DFT results

We ran WC on a S dopant on an O site in tetragonal lithia (No. 136) (substituted fraction x = 1/8) (remark: doubtful: it includes the strain energy of another functional's geometry) and found that its substitution energy E_sub is 2.46 eV.

We ran DFT-PBEsol on the (001) surface of CaAg4P2 (P42/mnm) (10.2 Å film) and found that its surface energy σ is 0.91 J/m².

When a rhombohedral IrRh2Pt(11-20) slab (No. 166) (5.4 Å thick layer) is calculated with r2SCAN+SOC, the average DOS within approximately ±0.2 eV of the Fermi level is 1.770 states/eV per atom.

When a rhombohedral lutetium(III) telluride(11-20) slab (No. 148) (11.0 Å thick layer) is calculated with DFT-r2SCAN, the electron affinity is 4.45 eV.

When a N dopant on an O site (site 1 of 3) in tetragonal Ba2CuSi2O7 (No. 113) (substituted fraction x = 1/28) is calculated with DFT-r2SCAN, the net spin magnetic moment per cell is 5 μB and the largest local spin magnetic moment μ_spin is 0.706 μB.

We ran vdW-DF-cx on an orthorhombic Rh2B(0 1 0) slab (No. 62) (3.8 Å thick layer) and found that its workfunction is 4.95 eV.

We ran rev-vdW-DF2 on triclinic SeS3 (No. 1) and found that its incompressibility is 14 GPa.

When a (101) film of Ta5Nb2 (about 10 Å thick ({710} on the underlying cubic axes), with V for the outermost Ta) is calculated with DFT-HSE06, the workfunction is 3.60 eV.

When a tetragonal LaAuZn2In(1 0 0) slab (No. 119) (8.7 Å thick layer) is calculated with DFT-r2SCAN, the surface energy σ is 0.95 J/m².

When monoclinic LuYO4 (No. 8) is calculated with DFT-HSE06, the computed smallest direct gap is 5.966 eV.

We ran DFT-PBEsol on a tetragonal NpIr2Si2(1 0 0) slab (No. 129) (4.1 Å thick layer) (remark: not the ground state) and found that its average DOS within approximately ±0.2 eV of the Fermi level is 1.517 states/eV per atom, its spin polarization near EF is 79.27 % and its largest local spin magnetic moment μ_spin is 3.189 μB.

We ran DFT-r2SCAN on monoclinic CaNb3O8 (No. 8) and found that its cell length a is 13.21 Å, its lattice parameter b is 3.901 Å, its length of lattice vector c is 6.964 Å, its ρ is 4.291 g/cm³, its mean nearest-neighbour distance is 1.938 Å and its β (conventional cell) is 105.5 °.